Calculated properties

DFT (r2SCAN) predicts that Ru replacing Rh (site 2 of 2) in Rh4CuAl5 (P4/mmm) (site fraction 1/16) has a lattice constant a of 2.966 Å, a lattice constant c of 14.95 Å, a mean distance from the doped site to its 8 nearest neighbours of 2.553 Å and a change in volume per atom of -0.060 %.